DFT results

GaAl4As5 (Cm), -3% uniaxial strain along [001], other dimensions held by PBE0@PBE => theoretical smallest direct gap 3.043 eV